DFT results

When In2SnBi intermetallic (space group P4mm) is calculated with r2SCAN+rVV10, the volume is 27.7 Å³/atom.
We ran r2SCAN on AgGaAl6 (space group P4/mmm) and found that its volume is 16.8 Å³/atom.
When Pd5Au6Zn intermetallic (space group Cmmm) is calculated with r2SCAN, the volume is 16.1 Å³/atom.
We ran r2SCAN on EuPt2As2 (space group P4/nmm) and found that its volume is 19.6 Å³/atom.
We ran r2SCAN on CaPd6Sn4 intermetallic (space group P-6m2) and found that its volume is 19.2 Å³/atom.
When strontium magnesium platinum germanide (SrMg2Pt4Ge4) (space group I-42m) is calculated with r2SCAN, the volume is 19.6 Å³/atom.
We ran r2SCAN+U+rVV10 on tantalum vanadium fluoride (Ta2VF12) (space group P-1) and found that its volume is 13.4 Å³/atom.
We ran r2SCAN+rVV10 on thallium plutonium bromide (TlPu2Br6) (space group P-31m) and found that its volume is 37.6 Å³/atom.